Calculated properties

| compound | case | functional | remark | min. nonbonded d(Cl···Hf), Cl in adsorbate, Hf in surface [Å] | largest change in W-Cl bond length on adsorption [Å] |
|---|---|---|---|---|---|
| WCl₆ precursor or reactant on a fluorinated monoclinic HfO₂(1̄11) surface with 18.3 fluorine atoms per nm² | undissociated, 0.76 molecules/nm² | r2SCAN+rVV10 | the surface is metastable, as it has a lower form | 3.60 | 0.037 |